First-principles data

CH3NHCH2* → CH3NHCH* + H* on Cu(111)
functional: RPBE//rev-vdW-DF2
activation barrier from the adsorbed reactant: 0.89 eV

rutile TiO2 codoped with 2 Al_Ti and 2 Sb_Ti per 8 f.u., lowest arrangement found, stress-free, space group Cmmm, the ideal rutile cell's axes a ≤ b
functional: GGA-PBEsol
remark: the same calculation in r2SCAN+rVV10 missed its lab check; undoped rutile TiO2 comes out much too soft
soft-mode frequency along a: 197 cm-1
soft-mode frequency along b: 197 cm-1
soft-mode frequency along c: 118 cm-1
soft-mode share of the ionic permittivity along a: 0.16
soft-mode share of the ionic permittivity along b: 0.16
soft-mode share of the ionic permittivity along c: 0.77

fcc Ir(110) capped with a thin melt-quenched TiN layer, surface cell of 125 Å², layer of 45 atoms/nm², ensemble average over 2 samples
functional: PBEsol + Boltzmann transport
remark: the same calculation in r2SCAN missed its lab check; a learned potential made the layer; so thin a layer can crystallize, which makes the result depend on the cell
diffuseness 1 - p of electron scattering (share of drift momentum lost, 0 if specular): 0.678
added resistivity times thickness per surface of a thick film (averaged over current directions): 4.71 μΩ cm nm
added resistivity times thickness per surface of a thick film (current along [1-10]): 3.79 μΩ cm nm
added resistivity times thickness per surface of a thick film (current along [001]): 5.62 μΩ cm nm

AlSb (F-43m), interstitial H at the intrinsic stacking fault on (111), charge +1
functional: HSE06 on r²SCAN geometries
remark: not checked against measurements
segregation energy (on the lowest site in the fault, negative if bound, from the side of the polar fault on which the guest's energy is lower): -0.032 eV

baddeleyite (ZrO2), sulfur at the oxygen position, at the O site with 3 Zr neighbors (average distance 2.09 Å), spin moment 1 μB in the +1 charge state and 0 μB in the 0 charge state
functional: DD-r²SCAN
remark: it has rearranged away from the named sites; one charge is never the lowest (negative U); the host also self-traps holes; such values missed their lab check
emission width at 0 K (hole capture at charge 0): 0.46 eV

ionizing collision of an electron with a free SO2F2 molecule producing SO2F + F⁺ + 2e
functional: r²SCAN-D4//ωB97X-D3(BJ)
remark: not checked against measurements
thermochemical threshold energy at 0 K: 21.89 eV

a single Ta adatom on Ni(111)
functional: r²SCAN+rVV10
remark: this method missed its lab check on barriers
hopping diffusion barrier in the easiest direction: 0.134 eV

a free-standing (011) film of 8 cation layers cut from polar orthorhombic (Pca21) Hf0.5Zr0.5O2, polar axis c, Hf and Zr in alternate planes, with 2 × (O replaced by 2 F) on each face per 37 Å² cell
functional: one-shot HSE06 on r²SCAN+rVV10 orbitals and geometries
remark: this method missed its lab check; the k-mesh can miss a band edge
ionisation energy (from the bulk band edge, polarization's positive face): 9.57 eV
ionisation energy (from the bulk band edge, polarization's negative face): 11.23 eV

N3≡Ga• dangling bond near the SiO2/Al0.25Ga0.75N polar-face interfaces, 0.6 Å into the Al0.25Ga0.75N from interface 1, the metal face, (0001), of Al0.25Ga0.75N against SiO2, total charge 0, reaction: Ga• + HCl → Ga-Cl + H
functional: r²SCAN+rVV10
remark: one path at one site in one model; the released atom ends up bonded, not free; an end point may not be fully relaxed; may include a change elsewhere in the stack; more than one step, with one saddle converged; the path dips below its start; not checked against measurements
forward barrier: 0.37 eV

ZnInGaO4 (R3m), P on O's site, ordered model, (3 Ga + 1 Zn)-coordinated O site, charge +1, P relaxed off the site, no free-carrier scattering, 1e20 defects/cm³
functional: PBEsol (partly with r²SCAN force constants) + T-matrix and Boltzmann transport
remark: the same calculation in r2SCAN missed its lab check on dopants that give free carriers; the defect's scattering is probably a little low; the real, disordered material conducts heat much less well
lattice thermal conductivity at 300 K (perpendicular to c): 18.7 W/(m K)
lattice thermal conductivity at 300 K (along c): 15.3 W/(m K)

Si + Ba system (two neutral atoms in free space), lowest potential curve found, separated-atom asymptote set to zero
functional: scalar-relativistic Hartree-Fock
remark: not checked against measurements
interaction energy (0.25 Å apart): 8194.6 eV
interaction energy (0.3 Å apart): 5462.9 eV
interaction energy (0.35 Å apart): 3732.5 eV
interaction energy (0.4 Å apart): 2615.5 eV
interaction energy (0.45 Å apart): 1898.2 eV
interaction energy (0.5 Å apart): 1424.0 eV

OH-terminated amorphous SiO2 (4.1 OH nm⁻²), MoO2Cl2 adsorbed on a full inhibitor layer of CF3COOH (bound by CF3COOH + OH* → C2O2F3* + H2O; 3.4 per nm²), less one molecule per cell,, 1.45 nm² supercell
functional: transition-state theory on rev-vdW-DF2//r²SCAN+rVV10
remark: not checked against measurements; one patch of a glass that a learned potential made; the slab has a lower form; with estimated vibrations
log10 of the rate constant of molecular desorption in s⁻¹ (250 °C): 12.4

adsorbate-free Si(100) with buckled Si-Si dimers in a p(2×2) arrangement, S atom (in SH; bonded to H, and to Si of the surface) of reacted H2S (split into SH (on Si) and H (on Si)), adsorption density 0.85 nm⁻²
functional: PBEsol ΔSCF on r²SCAN+rVV10 geometries
remark: not checked against measurements; other products may be lower
core-level S 2p3/2 binding-energy shift (relative to S bonded to 2 H in gaseous H2S): -3.06 eV

electron-impact fragmentation of RhCl(CO)2 gas into the cation Rh(CO)2⁺ and the atomic anion Cl⁻
functional: PBE0-D3(BJ)//ωB97X-D3(BJ)
remark: not checked against measurements; a ground state's spin is unsure
thermochemical threshold energy at 0 K: 8.01 eV

the reaction AlCpI* → AlI* + (Cp)* on Al/Ni-terminated NiAl(110)
functional: RPBE//rev-vdW-DF2
remark: this method puts whole depositions too far uphill
reaction energy (each species adsorbed separately): 0.43 eV

TiCpN adsorbed on N/Ti-terminated TiN(100)
functional: rev-vdW-DF2
shortest bond from adsorbate Ti to surface N: 2.01 Å
shortest bond from adsorbate Ti to surface Ti: 2.76 Å
shortest bond from adsorbate N to surface Ti: 1.82 Å
longest Ti-C bond length within the adsorbate: 2.45 Å
longest C-C bond length within the adsorbate: 1.43 Å
Ti-N bond length within the adsorbate: 1.79 Å

sinoite (Si2N2O), complex formed by carbon at the nitrogen position and hydrogen in an interstitial position, q = -1, S = 1/2, approximately C1 symmetry
functional: HSE
remark: this charge is never the stable one
net spin on all the C atoms: 0.35 electrons
net spin on all the H atoms: 0.36 electrons
net spin on all the N atoms: 0.09 electrons
net spin on all the O atoms: 0.07 electrons
net spin on all the Si atoms: 0.13 electrons

RhSi (P213), free-standing [111] nanowire (d = 0.75 nm), periodic Rh14Si14 cell of 28 atoms, current parallel to the wire, at 300 K
functional: PBEsol + non-self-consistent spin-orbit coupling on rescaled r²SCAN geometries
remark: not checked against measurements; partly reconstructed from the ideal cut; gapped, so only thermal carriers conduct and the value is very unsure
ballistic conductance: 0.285 G₀
ballistic conductance per cross-sectional area: 0.0500 ×10¹⁵ S/m²
ratio to the bulk's ballistic conductance per area: 0.497
ratio to the bulk's conductivity (at the same constant relaxation time): 0.193

Si–O bond rupture by aqueous HF2⁻ attack on borosilicate glass modeled as the SiF3–OB(OH)3⁻ cluster, associative pathway, 3 additional explicit waters, etchant concentration 1 mol/L
functional: ωB97M-V/SMD//B3LYP-D4
remark: this method missed its lab check; continuum solvation is poor at so high a charge
gas-phase electronic part of the Gibbs energy barrier at 25 °C: 157.5 kJ/mol
continuum solvation part of the Gibbs energy barrier at 25 °C: -198.0 kJ/mol
zero-point part of the Gibbs energy barrier at 25 °C: 16.6 kJ/mol
thermal enthalpy part of the Gibbs energy barrier at 25 °C: -2.8 kJ/mol
entropic (-TΔS) part of the Gibbs energy barrier at 25 °C: 60.6 kJ/mol

bare monoclinic HfO2(001), surface Hf atom (bonded to 6 O, and to Cl of the adsorbate; 0.6 Å below the adsorbate-free surface's top heavy atom) beside intact adsorbed MoO2Cl2, coverage 0.95 per nm²
functional: r²SCAN+rVV10
remark: the surface is metastable, as it has a lower form; partly dissociated, with a bond stretched by over 18%; at best metastable, as a reacted form is lower; a bond of the surface opens
shortest bond length Hf-O: 1.98 Å
longest bond length Hf-O: 2.72 Å
bond length Hf-Cl (to the adsorbate): 2.52 Å

Zr2Al2O7 with an amorphous structure, reaction Al-O + NH3 → Al-NH2 + H-O of one molecule with one Al-O bond, lowest among the bonds of this kind examined
functional: r²SCAN on r²SCAN+rVV10 geometries
remark: the same calculation in r2SCAN+rVV10 missed its lab check on reaction energies; a learned potential made the glass; the search is unsure in glasses with a metal; the attacked bond doesn't fully break
reaction energy (from the free gas and the empty glass, negative if favourable): 0.44 eV

gaseous IrCp(PF3)⁺, doublet, cation of: (cyclopentadienyl)(trifluorophosphine)iridium
functional: ωB97X-D3(BJ)
zero-point energy: 2.619 eV

amorphous In-Ga-Zn oxide (In:Ga:Zn = 4:1:1), In atom (bonded to 6 O at 2.10 to 2.26 Å), defect-free, quenched sample 2
functional: r²SCAN
remark: such values missed their lab check, which had only other elements; a learned potential made the glass
quadrupole coupling C_Q of ¹¹⁵In: 138 MHz
field-gradient asymmetry η: 0.65

bare Ru(0001) versus hydroxylated monoclinic ZrO2(-111), with 4.5 bridging OH per nm², initial uptake of tricarbonyl(trimethylenemethane)ruthenium after the inhibitor (dimethylamino)trimethylsilane (100 Pa; a layer with a one-molecule gap in each cell wherever it stays), precursor at 10 Pa
functional: transition-state theory on optB88-vdW//r²SCAN+rVV10 (no better than guessing on published processes)
remark: r2SCAN+rVV10 missed its lab check on sticking probabilities; first steps on ideal surfaces, not a film's selectivity; the limits are for a further step that takes 1 s or no time; this approach missed its lab check on selectivity; uptake on Ru(0001) may be too high
lower limit of log10 of the uptake rate on Ru(0001) over that on ZrO2 (150 °C): 9.0
upper limit of log10 of the uptake rate on Ru(0001) over that on ZrO2 (150 °C): 15.6

uncovered (111) face of iridium, O atom (bonded to C) of intact adsorbed CoCp(CO)2, adsorption density 0.98 nm⁻²
functional: r²SCAN ΔSCF on r²SCAN+rVV10 geometries
remark: not checked against measurements; partly dissociated, with a bond stretched by over 18%; at best metastable, as a reacted form is lower
core-level O 1s binding-energy shift (relative to O bonded to C in gaseous CoCp(CO)2, after adding the adsorbate-free surface's work function): -2.24 eV
initial-state part of the O 1s shift (relative to O bonded to C in gaseous CoCp(CO)2, after adding the adsorbate-free surface's work function): 0.43 eV
final-state (screening) part of the O 1s shift (relative to O bonded to C in gaseous CoCp(CO)2, after adding the adsorbate-free surface's work function): -2.67 eV

gas-phase reaction Ag(NH2) → Ag + NH2
functional: a collision-limit estimate on ωB97M(2)//PBE0-D3(BJ)
remark: not checked against measurements
log10 of an upper bound on the high-pressure rate constant in s⁻¹ (200 °C): -4.8
log10 of an upper bound on the high-pressure rate constant in s⁻¹ (300 °C): -1.2
log10 of an upper bound on the high-pressure rate constant in s⁻¹ (400 °C): 1.3

post-reaction complex in the gas-phase reaction of SiCl3(CH2CH2CH3) with Si(NH2)3 to give SiCl2(CH2CH2CH3) and SiCl(NH2)3, doublet; second reactant: a molecular model of a K centre, which is a threefold Si with an unpaired electron; surface modeled: silicon nitride
functional: ωB97M-V//ωB97X-D3(BJ)
remark: not checked against measurements
enthalpy at 298 K relative to the separated reactants: -56.9 kJ/mol

WC (P-6m2), randomly distributed substitutional S on C sites, 11.8 defects per 100 lattice sites, i.e. 24% of the C sublattice
functional: GGA-PBEsol
density: 14.9 g/cm³
volume change from the perfect crystal with as many sites (uncertain by 0.5 points or more): 8.5 %

gas-phase reaction AlH(N(CH3)2)2 → AlH(N(CH3)2) + N(CH3)2
functional: r²SCAN-D4//PBE0-D3(BJ)
remark: not checked against measurements
reaction enthalpy at 298 K: 350.2 kJ/mol

reaction SiO* → O* + Si* on Si-terminated hexagonal MoSi2(10-11)
functional: rev-vdW-DF2
O-Si distance in the transition state (breaking bond): 2.59 Å
magnitude of the transition state's imaginary frequency (rigid slab): 133 cm-1
net Bader charge on the adsorbate in the transition state: -1.16 e
zero-point correction to the forward barrier: -0.01 eV

germanium dangling bond with three silicon neighbors near the interface between SiO2 and relaxed Si0.75Ge0.25(001), 0.6 Å deep in Si0.75Ge0.25, measured from interface 2
functional: HSE
remark: one site in one model; shallow levels aren't counted
stable charge with the Fermi level at the VBM of Si0.75Ge0.25: 0.00 e
stable charge with the Fermi level at the CBM of Si0.75Ge0.25: -1 e

OH-terminated amorphous Al2O3 (7.2 OH nm⁻²), reaction [C5H9O2]* + Mo(CO)6 → [C5H9O2]Mo(CO)5* + CO at a full inhibitor layer of pivalic acid (bound by tBuCOOH + OH* → C5H9O2* + H2O; 3.6 per nm²), 10 Pa gas pressure, 1.11 nm² cell
functional: transition-state theory on rev-vdW-DF2//r²SCAN+rVV10
remark: not checked against measurements; one patch of a glass that a learned potential made; the slab has a lower form; with estimated vibrations
Arrhenius activation energy of the reaction from the adsorbed state (250 °C): 1.90 eV
log10 of the rate constant of the reaction from the adsorbed state in s⁻¹ (250 °C): -6.1
log10 of the reverse rate constant in s⁻¹ (250 °C): 9.1
log10 of the reaction probability per collision (250 °C): -20.6